DFT results

With DFT-r2SCAN, we obtain for the coincidence interface of Ru(0001) with Si-terminated 3C-SiC(111) (commensurate 4:3 interface supercell, rotated 30°, SiC strained 1.4%/1.4%) (remark: an idealized interface) a lowest formation energy of an interfacial Ru vacancy (against bulk Ru) of 1.96 eV and a lowest formation energy of an interfacial Ru interstitial (against bulk Ru) of 3.31 eV.
With DFT-r2SCAN, we obtain for the coincidence interface of Ru(0001) with O-terminated α-quartz SiO2(0001) (commensurate 13:4 interface supercell, rotated 13.9°, SiO2 strained -0.9%/-0.9%) (remark: an idealized interface) a lowest formation energy of an interfacial Ru vacancy (against bulk Ru) of 0.48 eV and a lowest formation energy of an interfacial Ru interstitial (against bulk Ru) of 1.00 eV.